At the rev-vdW-DF2 level, subsurface interstitial N under the Si-terminated C49-TiSi2(021) surface (axes a < c < b, 1.2 N atoms/nm², most stable site 2.37 to 4.73 Å deep) (remark: the real surface would probably be partly covered by its own adatoms) shows a largest shift in a host atom's position of 0.39 Å and a host strain energy E$_{strain}$ of 0.79 eV. According to rev-vdW-DF2, the transition state for diffusion of F into the Cu(110) surface (1.8 F atoms/nm², between its most stable site on the surface and that 2.15 to 4.3 Å deep) (remark: a whole plane shifted sideways, so it may depend on the slab's size; the saddle leads to a state with a displaced host atom) has a largest shift in a host atom's position of 1.44 Å and a host strain energy E$_{strain}$ of 2.14 eV. According to rev-vdW-DF2, the saddle-point configuration for an inward O hop at the Sc-terminated ScSi(010) surface (axes c < a < b, 1.7 O atoms/nm², between its most stable site up to 2.15 Å deep and that 2.15 to 4.3 Å deep) (remark: run without spin, though it may be magnetic) has a largest shift in a host atom's position of 0.33 Å and a host strain energy E$_{strain}$ of 0.47 eV. According to rev-vdW-DF2, B at a subsurface interstitial site of Rh(100) (1.7 B atoms/nm², most stable site up to 2.15 Å deep) has a largest shift in a host atom's position of 0.32 Å and a host strain energy E$_{strain}$ of 0.95 eV. At the rev-vdW-DF2 level, subsurface interstitial B under the Nb(110) surface (1.6 B atoms/nm², most stable site 2.15 to 4.3 Å deep) shows a largest shift in a host atom's position of 0.57 Å and a host strain energy E$_{strain}$ of 1.27 eV. At the rev-vdW-DF2 level, subsurface interstitial S under the stepped Ru(10-15) surface (1.0 S atoms/nm², most stable site 2.15 to 4.3 Å deep) (remark: a host atom moved far off its site; metastable, as a structure with a displaced host atom lies over 1 eV lower) shows a largest shift in a host atom's position of 1.35 Å and a host strain energy E$_{strain}$ of 5.01 eV.